Q: What does r²SCAN give for CrZrSe₃ (R3̄, #148)?
A: The magnetisation is 0.41 T and the spin polarisation at Fermi level is 100 %.

Q: What does r²SCAN give for Mo₂NiPt₈ (C2/m, #12)?
A: The magnetisation is 0.075 T and the spin polarisation at Fermi level is -9 %.

Task: estimate the r²SCAN+rVV10 result for HgIrCl₆ (C2, #5).
Answer: magnetisation 0.058 T and spin polarisation at Fermi level -93 %

Q: What does r²SCAN give for VCr₃ (Cmcm, #63)?
A: The magnetisation is 0.12 T and the spin polarisation at Fermi level is -58 %.

Task: estimate the r²SCAN result for K₂CrPN₄ (I4̄, #82).
Answer: magnetisation 0.10 T and spin polarisation at Fermi level 100 %

Task: estimate the r²SCAN result for Fe₂Pd₂Pt₅ (C2/m, #12).
Answer: magnetisation 0.80 T and spin polarisation at Fermi level -41 %

Task: estimate the r²SCAN+U result for LiV₃O(PO₄)₃ (P2₁/m, #11).
Answer: magnetisation 0.24 T

Task: estimate the r²SCAN+rVV10 result for PbNp₂Br₈ (C2/m, #12).
Answer: magnetisation 0.27 T